First-principles data

r²SCAN+rVV10 predicts that wurtzite ZnO with indium substituted on 4.17% of cation sites and a compensating cation-vacancy concentration of 2.08% of cation sites (stress-free, one quasi-random Zn45In2O48 cell, uniform polarization reversal through the layered hexagonal structure) has a mean travel of the anions relative to the cations of 1.209 Å and an effective charge of an anion over its travel of -2.00 e. r²SCAN+rVV10 predicts that polar orthorhombic (Pca21) HfO2 with Sn on 6.25% of the cation sites and uncompensated vacancies on 3.12% of the O sites (stress-free, one quasi-random Hf30Sn2O62 cell, uniform polarization reversal through the tetragonal structure) (remark: the tetragonal structure is distorted) has a mean travel of the anions relative to the cations of 0.479 Å and an effective charge of an anion over its travel of -2.05 e. r²SCAN+rVV10 predicts that wz-ZnO with a cation-site Ca concentration of 50% (stress-free, one quasi-random Zn24Ca24O48 cell, uniform polarization reversal through the layered hexagonal structure) has a mean travel of the anions relative to the cations of 0.559 Å and an effective charge of an anion over its travel of -2.16 e. r²SCAN+rVV10 predicts that wurtzite AlN with Zr on 12.5% of the cation sites and compensating vacancies on 4.17% of the cation sites (stress-free, one quasi-random Al40Zr6N48 cell, uniform polarization reversal through the layered hexagonal structure) has a mean travel of the anions relative to the cations of 1.078 Å and an effective charge of an anion over its travel of -2.96 e. r²SCAN+rVV10 gives HfO₂:Sc (Pca2₁, 12.5% cation-site substitution, 3.12% of O sites vacant for charge balance) (stress-free, one quasi-random Hf28Sc4O62 cell, uniform polarization reversal with the polar and spacer layers swapping roles) a mean travel of the anions relative to the cations of 0.492 Å and an effective charge of an anion over its travel of -1.94 e. r²SCAN+rVV10 predicts that polar orthorhombic HfO₂ (space group Pca2_1) with 6.25% of the cations replaced by Ca and 6.25% by Mo (stress-free, one quasi-random Hf28Ca2Mo2O64 cell, uniform polarization reversal with the polar and spacer layers swapping roles) has a mean travel of the anions relative to the cations of 0.567 Å and an effective charge of an anion over its travel of -1.97 e. r²SCAN+rVV10 predicts that GaN (wurtzite), Zn content 12.5% and Ti content 12.5% of cation sites (stress-free, one quasi-random Ga36Zn6Ti6N48 cell, uniform polarization reversal through the layered hexagonal structure) has a mean travel of the anions relative to the cations of 1.254 Å and an effective charge of an anion over its travel of -3.00 e. r²SCAN+rVV10 predicts that polar orthorhombic Hf₀.₅Zr₀.₅O₂ (space group Pca2_1) with 12.5% of the cations replaced by Gd and 12.5% by Nb (stress-free, one quasi-random Hf12Zr12Gd4Nb4O64 cell, uniform polarization reversal through the tetragonal structure) has a mean travel of the anions relative to the cations of 0.566 Å and an effective charge of an anion over its travel of -1.98 e. r²SCAN+rVV10 gives polar orthorhombic Hf₀.₅Zr₀.₅O₂ (space group Pca2_1) with 12.5% of the cations replaced by In and 12.5% by Nb (stress-free, one quasi-random Hf12Zr12In4Nb4O64 cell, uniform polarization reversal with the polar and spacer layers swapping roles) a mean travel of the anions relative to the cations of 0.570 Å and an effective charge of an anion over its travel of -1.96 e. r²SCAN+rVV10 predicts that HfO₂:Sr (Pca2₁, 6.25% cation-site substitution, 3.12% of O sites vacant for charge balance) (stress-free, one quasi-random Hf30Sr2O62 cell, uniform polarization reversal with the polar and spacer layers swapping roles) has a mean travel of the anions relative to the cations of 0.486 Å and an effective charge of an anion over its travel of -1.95 e. r²SCAN+rVV10 gives Hf₀.₅Zr₀.₅O₂:Sb (Pca2₁, 6.25% cation-site substitution, 1.56% of O sites vacant for charge balance) (stress-free, one quasi-random Hf15Zr15Sb2O63 cell, uniform polarization reversal with the polar and spacer layers swapping roles) a mean travel of the anions relative to the cations of 0.528 Å and an effective charge of an anion over its travel of -1.91 e. r²SCAN+rVV10 gives o-ZrO₂ (Pca2₁, polar) ((111) film at +2% biaxial strain, uniform polarization reversal through the tetragonal structure) a mean travel of the anions relative to the cations of 0.527 Å and an effective charge of an anion over its travel of -1.96 e.